Computed values

We ran r²SCAN+rVV10 on the etch step (*Si)2(*SiCl)Si• + CH2F2(g) → (*Si)2(*SiCl)SiF + CH2F(g) (the dangling bond taking F from CH2F2) on silicon (100) surface in the 2×1 reconstruction with one chlorine atom at each end of every dimer (1.18 nm² supercell) and found that its ZPE(TS) − ZPE(adsorbed reactant) is -0.07 eV, its vibrational zero-point correction to the saddle-point energy relative to the infinitely separated reactants is -0.05 eV, its zero-point vibrational energy (ZPVE) correction to the pre-reaction adsorption energy is 0.02 eV and its ZPE contribution to the overall reaction energy (reactants and products both separated) is -0.15 eV.
When the reaction PH3(g) → PH2* + H* (dissociative adsorption; PH2 goes to the Si atom and H to the Ge atom) at the two atoms of one dimer (bare Si and bare Ge) on unpassivated, adsorbate-free Si(001) surface, 2×1 (surface cell area 2.36 nm²) is calculated with r²SCAN+rVV10, the zero-point correction to E_a from the adsorbed state is -0.11 eV, the ZPE contribution to the saddle-point energy relative to the separated reactants is -0.01 eV, the zero-point vibrational energy (ZPVE) correction to the adsorption energy of the reactant before it reacts is 0.10 eV and the zero-point correction to ΔE_rxn, from the separated reactants to the product is 0.05 eV.
We ran r²SCAN+rVV10 on the reaction O-H* + Si(nPr)(OMe)3 → O-Si(nPr)(OMe)2* + MeOH (first ligand exchange) on amorphous SiO2 surface with an OH density of 4.1 nm⁻² (surface cell area 1.45 nm²) (remark: one patch of a glass that a learned potential made) and found that its zero-point correction to E_a from the adsorbed state is -0.04 eV, its ZPE contribution to the saddle-point energy relative to the separated reactants is -0.01 eV, its zero-point vibrational energy (ZPVE) correction to the adsorption energy of the reactant before it reacts is 0.03 eV and its ΔE_ZPE of the overall reaction, from separated reactants to separated products is -0.02 eV.
We ran r²SCAN+rVV10 on the reaction SiH2I2(g) → SiH2I* + I* (dissociative adsorption) at the two atoms of one dimer (bare Ge and bare Ge) on otherwise H-covered Ge(001) with a (2×1) reconstruction (surface cell area 2.56 nm²) and found that its zero-point correction to E_a from the adsorbed state is -0.01 eV, its ZPE contribution to the saddle-point energy relative to the separated reactants is 0.00 eV, its zero-point vibrational energy (ZPVE) correction to the adsorption energy of the reactant before it reacts is 0.01 eV and its zero-point correction to ΔE_rxn, from the separated reactants to the product is 0.01 eV.